Simulation summary

| Crystal | Space group | Case | Method | Remark | Result |
|---|---|---|---|---|---|
| PdSi | Pnma | MnP-type structure, axes b < a < c, in tension along [010], other stresses relaxed | r²SCAN | past the first instability in r2SCAN | lowest phonon frequency (over a small supercell's wavevectors without the translations, negative if imaginary, at 15% tensile strain) 0.57 THz; lowest phonon frequency (over a small supercell's wavevectors without the translations, negative if imaginary, at 17.5% tensile strain) -0.99 THz |
| α-cristobalite SiO2(101) with a single-silanol density of 4.9 nm⁻² | - | band of the symmetric C-H stretch of CH3 bonded to C (2 modes per cell) at the reacting site after the step O-SiMe3* + AlMe2(OiPr) → O-AlMe(OiPr)* + SiMe4 (earlier: SiMe3(NMe2) binds at O-H and loses NMe2 as HNMe2), 1.6 nm² supercell | GGA-PBEsol | such values missed their lab check in r2SCAN+rVV10; the product may have lower forms | harmonic wavenumber (intensity-weighted mean) 2948 cm-1 |
| a single In adatom on bare InP(110) | - | unreacted with the surface | HSE06+D3(BJ)//r2SCAN+rVV10 | the same calculation in r2SCAN+rVV10 missed its lab check | binding energy against the free atom (positive if bound) 2.12 eV |
| hydroxylated m-ZrO2(-111) slab with 4.5 bridge-bonded OH per nm² of surface | - | surface O atom (bonded to H and Zr, and to Hf of the adsorbate; donating an H bond to O; 0.9 Å above the adsorbate-free surface's top heavy atom) beside reacted HfCp2Cl2 (split into C10H10ClHf (on O) and Cl (on Zr)), areal coverage of 0.75 per square nanometer | r2SCAN+rVV10 | other products may be lower | bond length O-H 0.98 Å; bond length O-Zr 2.26 Å; bond length O-Hf (to the adsorbate) 2.01 Å; hydrogen-bond length from H to its acceptor (donated to O) 1.73 Å |
| F-decorated Ge dangling bond with three Ge back-bonds near the nitrided GeO2/Ge(001) interface | - | Ge side of interface 2, d = 0.9 Å | HISS | one site in one model; the site was built around H, so may be tight; a lower structure may be missing; not checked against measurements | passivation reaction energy (negative if exothermic) exchanging atoms with F2 molecules (Fermi level at mid-gap of Ge) -3.61 eV; passivation reaction energy (negative if exothermic) from HF, releasing 1/2 H2 (Fermi level at mid-gap of Ge) -0.57 eV |
| bare, distorted (100) surface of cubic TaN | - | surface Ta atom (bonded to 5 N, and to S of the adsorbate; 0.6 Å below the adsorbate-free surface's top heavy atom) beside intact adsorbed MeSH, areal coverage of 0.65 per square nanometer | PBEsol ΔSCF on r2SCAN+rVV10 geometries | its lab check passed, but had no case like this; the thin slab distorts; the surface is metastable, as it has a lower form; the slab is probably too thin, so it may be 0.4 eV off | core-level Ta 4f7/2 binding-energy shift (relative to the substrate's own line) -0.17 eV |
| a-In–Ga–Zn–O with cation ratio In:Ga:Zn = 1:1:2 | - | O atom (bonded to 1 Ga and 2 Zn; 3.65 Å from the defect) at an O vacancy holding two H (charge +2; as one H on metal and a hydroxyl; the missing O was bonded to 1 Ga and 2 Zn; nearest metals Ga at 1.9 Å, Zn at 2.0 Å, Zn at 2.5 Å, Ga at 3.3 Å and Zn at 3.4 Å) | r²SCAN | such values missed their lab check; a learned potential made the glass | quadrupole coupling C_Q of ¹⁷O -3.32 MHz; field-gradient asymmetry η 0.85 |
| rhombohedral YOF | R-3m | Sr on Y's site | r²SCAN | this charge state isn't settled | distance from the Sr atom to its nearest neighbour, O (charge +3) 2.39 Å; displacement of the Sr atom from the lattice site (charge +3) 0.12 Å |
| Ru diffusion along the fcc Cu Σ3[1-10](111) STGB | - | - | r²SCAN | this method missed its lab check | migration barrier of the pair of substitutional Ru and a vacancy on Cu sites (along [1-10]) 1.15 eV; migration barrier of the pair of substitutional Ru and a vacancy on Cu sites (along [11-2]) 1.15 eV |
| a-GaZnO (Ga:Zn = 2:1) | - | O atom (bonded to 2 Ga and 1 Zn at 1.84 to 2.00 Å), melt-quench model no. 5, without defects | r²SCAN | such values missed their lab check; a learned potential made the glass | quadrupole coupling C_Q of ¹⁷O 5.27 MHz; field-gradient asymmetry η 0.67 |
| Mg/Hf co-substituted wurtzite-type AlN with cation fractions x_Mg = 25% and x_Hf = 25% and the dopants successively filling adjacent cation planes normal to [0001] | - | σ = 0, Al24Mg12Hf12N48 supercell, monodomain | r²SCAN | the same calculation in r2SCAN+rVV10 missed its lab check | piezoelectric constant d33 9.8 pm/V; piezoelectric constant d31 -4.1 pm/V; piezoelectric constant d15 -5.8 pm/V; piezoelectric constant d33,f of a clamped film (along c) 5.86 pm/V |
| conversion of SiF3(SiH2CH3) and HF to SiH3(CH3) and SiF4 in an aqueous medium | - | in pure water, 1 M undissociated molecules, continuum solvation only | r2SCAN-D4/SMD//B3LYP-D4 | checked against only a few measurements; the continuum hydrates HF too weakly | Gibbs energy of reaction at 25 °C -131.9 kJ/mol |
| alpha-Al2O3 | R-3c | Ca on Al's site next to interstitial Cu, charge +2, spin 1, about C1 symmetry, nucleus: O with 1 Cu at 1.92 Å and 4 Al at 1.95 to 2.11 Å, 1.92 Å from the atom with the most spin | HSE | - | isotropic ¹⁷O hyperfine coupling a -19.0 MHz; axial ¹⁷O hyperfine coupling b (A∥ = a + 2b) -15.3 MHz; quadrupole coupling eQVzz/h of ¹⁷O -3.65 MHz; field-gradient asymmetry η 0.80; net spin on the atom (in its Voronoi cell) 0.162 electrons; net s spin on the atom (in its PAW sphere) 0.006 electrons |
| Si2N2O | Cmc21 | vanadium (V, which isn't a vacancy) on Si's site, charge -1, spin 1, about C1 symmetry, nucleus: Si with 1 O at 1.63 Å and 3 N at 1.67 to 1.74 Å, 3.0 Å from the atom with the most spin | HSE | the isotropic part lacks core polarization | isotropic ²⁹Si hyperfine coupling a -11.0 MHz; axial ²⁹Si hyperfine coupling b (A∥ = a + 2b) -0.82 MHz |
| a-In–Ga–Zn–O with cation ratio In:Ga:Zn = 2:1:3 | - | O atom (of those within 4 Å) whose 1s level changes most at an O vacancy (charge +2) | LAK on r2SCAN geometries | such values missed their lab check; a learned potential made the glass; some sites include a lasting rearrangement of the glass | size of the quadrupole coupling C_Q of ¹⁷O (mean over 30 sites) 2.70 MHz; size of the quadrupole coupling C_Q of ¹⁷O (lowest of 30 sites) 1.00 MHz; size of the quadrupole coupling C_Q of ¹⁷O (highest of 30 sites) 5.82 MHz; scatter (1σ) of the size of the quadrupole coupling C_Q of ¹⁷O (over 30 sites) 1.29 MHz; size of the quadrupole coupling C_Q of ¹⁷O (mean over the 3 sites where it's bonded to 3 In and 1 Zn) 1.90 MHz; size of the quadrupole coupling C_Q of ¹⁷O (mean over the 5 sites where it's bonded to 1 In, 1 Ga and 2 Zn) 2.58 MHz |
| reaction Mo((CH3)3CN)2(CH3NCH2)(N(CH3)2)* → Mo((CH3)3CN)2(N(CH3)2)* + CH3NCH2* on Mo/Si-terminated tetragonal MoSi2(110) | - | - | rev-vdW-DF2 | this method puts whole depositions too far uphill | reaction energy (each species adsorbed separately) -1.46 eV |